Computed values

Within r²SCAN, an interstitial Ru atom in hydrogenated amorphous carbon (a-C:H) containing 36 at.% H (charge +2, mean over cells' lowest sites) (remark: the glass is a bond-switching model) is found to have a net Bader charge of Ru of 0.74 e and a net spin magnetization of 0 Bohr magnetons. the acid dissociation [TeO(OH)₂(H₂O)] ⇌ [TeO₂(OH)]⁻ + H₂O + H⁺ in aqueous solution was studied in DLPNO-CCSD(T)/CBS//B3LYP-D4 plus ωB97M-V/SMD solvation with no outer waters and a literature proton hydration energy (remark: the same calculation in ωB97M-V/SMD missed its lab check; the method's mean absolute error on like measurements is 4.4 log units), where its acid ionization constant (pK_a) at 25 °C equals 6.3. A C atom (in a molecule with no bond to the surface; bonded to 2 H, O and C) of intact adsorbed SiMe3(OEt) on α-cristobalite SiO2(101) with 4.9 single silanols per nm² (coverage 0.61 per nm²) was studied in HSE06 ΔSCF on r²SCAN+rVV10 geometries (remark: not checked against measurements), where its core-level C 1s binding-energy shift (relative to C bonded to 2 H, O and C in gaseous SiMe3(OEt)) equals 0.05 eV. Within r²SCAN, an O vacancy near the interface of HfO2/SiO2 on Si(110) (1.6 Å into the amorphous SiO2 from interface 2, the first interface of SiO2 with HfO2, at a site bonded to 2 Si) (remark: one site in one model; shallow levels aren't counted) is found to have a stable charge state throughout the Si band gap of 0.00 e.